Computed values

- orthorhombic Sc₅BiTe₄ (Immm, orthorhombic): r²SCAN+rVV10 DOS at E_F with SOC 0.66 per eV per atom
- Hf4Ti2Al3C3 (C2/c): DFT-r2SCAN DOS at E_F with SOC 0.31 per eV per atom, cohesive energy with SOC 6.35 eV atom⁻¹
- cubic Bi₂SnIn (Fm3̄m, cubic): r²SCAN+rVV10 DOS at E_F with SOC 0.69 per eV per atom
- tetragonal TlPd₅As (P4/mmm, tetragonal): DFT-r2SCAN DOS at E_F with SOC 0.16 per eV per atom
- orthorhombic PdTl₂Se₂ (Pbam, orthorhombic): r²SCAN+rVV10 DOS at E_F with SOC 0.12 per eV per atom
- tetragonal GaNbIr₂ (P4/mmm, tetragonal): DFT-r2SCAN DOS at E_F with SOC 0.40 per eV per atom
- orthorhombic Y₂Te (Pnma, orthorhombic): r²SCAN+rVV10 DOS at E_F with SOC 0.66 per eV per atom
- monoclinic RhLa₃NTe (P2₁/m, monoclinic): r²SCAN+rVV10 DOS at E_F with SOC 0.51 per eV per atom
- HfFe (Pm-3m): DFT-r2SCAN DOS at E_F with SOC 0.34 per eV per atom, cohesive energy with SOC 5.46 eV atom⁻¹
- orthorhombic Sn₂Ti₅As₂ (Cmce, orthorhombic): DFT-r2SCAN DOS at E_F with SOC 0.41 per eV per atom
- Ho2SbO2 (I4/mmm): DFT-r2SCAN DOS at E_F with SOC 0.12 per eV per atom
- SrMgIrZn2 (P4/mmm): DFT-r2SCAN DOS at E_F with SOC 0.38 per eV per atom
- monoclinic Al₂Pt₄La₃ (C2/m, monoclinic): DFT-r2SCAN DOS at E_F with SOC 0.59 per eV per atom, cohesive energy with SOC 5.52 eV atom⁻¹
- tetragonal PtPd₁₄Mg (P4/mmm, tetragonal): DFT-r2SCAN DOS at E_F with SOC 1.32 per eV per atom
- tetragonal GaIrNiV (I4̄m2, tetragonal): DFT-r2SCAN DOS at E_F with SOC 0.29 per eV per atom
- LaGaSb2 (P6/mmm): r²SCAN+rVV10 DOS at E_F with SOC 0.24 per eV per atom